Simulation summary

r2SCAN+rVV10 predicts that a gain peak (mostly the N-H stretch of NH bonded to two Si) in the infrared difference spectrum (after less before, reacting groups only, field normal to the surface, 20 cm-1 line width) of the step N-H* + MoCl5 → N-MoCl4* + HCl on β-phase Si3N4 (0001) surface with areal densities of 6.0 NH2/nm² and 6.0 NH/nm² (simulation cell of 1.5 nm²) (remark: not checked against measurements; the product may have lower forms) has an infrared intensity gained (per cell, as that of one line of the same height) of 37 km/mol.

rev-vdW-DF2 gives O substituting for one Si atom in the top layer of the Ni/Si-terminated NiSi(111) surface (O relaxes to an off-site position, axes chosen so that b < a < c) (remark: this method missed its lab check on pure metals) a substitution energy (O taken from gaseous H2O minus H2, Si returned to solid Si) of 0.42 eV.

r2SCAN+rVV10 gives MeCHO adsorbed on Ru(0001), with a quarter layer of O in hcp hollows (2×2) (not dissociated, surface concentration 0.99E14 cm-2) a shortest bond from adsorbate O to surface Ru of 2.13 Å, a largest change in C-O bond length on adsorption of 0.025 Å, a largest change in C-C bond length on adsorption of -0.019 Å and a largest change in C-H bond length on adsorption of -0.011 Å.

DD-PBE0 on HSE06 geometries predicts that Al on Ga's site next to interstitial F in InGaZnO4 (P2/m) (Ga and Zn ordered in rows, charge +2, spin 3/2, about C1 symmetry, nucleus: In with 6 O at 2.13 to 2.27 Å, 3.31 Å from the atom with the most spin) has a net spin on the atom (in its Voronoi cell) of -0.002 electrons.

harmonic transition-state theory on RPBE//rev-vdW-DF2 predicts that the reaction Al(CH3)* → Al* + CH3* on Al-terminated RuAl(100) has a log10 of the forward rate constant in s⁻¹ (200 °C) of 10.4, a log10 of the forward rate constant in s⁻¹ (300 °C) of 10.8, a log10 of the forward rate constant in s⁻¹ (400 °C) of 11.1 and a log10 of the backward rate constant in s⁻¹ (300 °C, per site at unit coverages) of 7.6.

PBE0-D3(BJ)/SMD//B3LYP-D4 with 12 explicit outer waters predicts that the aqueous equilibrium [In(H2O)6]³⁺ + C4H4O6²⁻ ⇌ [In(C4H4O6)(H2O)4]⁺ + 2 H2O (ligand, in any protonation state: L-tartrate) (remark: the same calculation in ωB97M-V/SMD missed its lab check; the method's mean absolute error on like measurements is 2.2 log units) has a log10 of the binding constant at 25 °C of 5.2.

GGA-PBEsol gives m-phase Hf0.5Zr0.5O2 (P21/c) containing yttrium at 3.12% and tantalum at 3.12% of all cations (fully relaxed, single Hf15Zr15YTaO64 SQS) a mean static permittivity (at fixed strain) of 19.6, a lowest principal static permittivity (at fixed strain) of 16.0, a middle principal static permittivity (at fixed strain) of 20.4 and a highest principal static permittivity (at fixed strain) of 22.5.

HSE gives C-for-O substitution in a monoclinic HfO2(010) stack with W(110) electrodes on both sides (site coordinated to 1 Hf and 2 W, 1.4 Å from the electrode's surface plane at interface 1, 9.4×10¹³ cm⁻²) (remark: one site in one model; the defect moves or rebonds away from this site; includes a wider rearrangement of the stack; only its sign was checked against measurements) a shift of the electron barrier (positive if the effective work function rises) of 0.04 eV.

GGA-PBEsol predicts that antipolar orthorhombic (Pbca) HfO2 with Se on 6.25% of the anion sites (Hf32O60Se4 cell at its equilibrium lattice parameters) (remark: not checked against measurements) has an energy relative to the polar Pca21 phase of -18.8 meV per formula unit.

transition-state theory on ωB97M-V//r2SCAN+rVV10 gives the reaction Mg (adatom) + Ga (top layer) → Mg (top layer) + Ga (adatom) (an adatom's exchange into the top layer) on clean (110) surface of GaP (surface supercell of 1.25 nm²) (remark: not checked against measurements) a log10 of the rate constant of crossing the barrier in s⁻¹ (400 °C) of 4.1, a log10 of the rate constant of crossing the barrier in s⁻¹ (550 °C) of 5.8 and a log10 of the rate constant of crossing the barrier in s⁻¹ (700 °C) of 7.0.

PBEsol + Landauer transport gives the bcc-W(110)/B1-TiN(001)/bcc-W(110) trilayer with 4 atomic layers of TiN (bottom/middle/top, surface cell ratio 15:12:15, ε_max = 2.2%, in-plane rotation of close-packed rows between adjacent crystals 8° (lower interface), 8° (upper interface)) (remark: the same calculation in r2SCAN missed its lab check on sharp joins of pure metals; an idealized interface) a specific resistance of 2.62 fΩ m², a mean electron reflection probability of 69.9 % and a Landauer conductance per area of 0.2666 ×10¹⁵ S/m².

r2SCAN+rVV10 gives the band of the O-H stretch of hydrogen-bonded OH bonded to two Hf (the higher in wavenumber of 2 such; one mode per cell) on amorphous HfO2 with 6.7 OH per nm² (1.2 nm² cell) (remark: such values missed their lab check in r2SCAN+rVV10; one small patch, and a learned potential made the glass; rough for a hydrogen-bonded group) an anharmonic wavenumber (Morse estimate) of 3312 cm-1.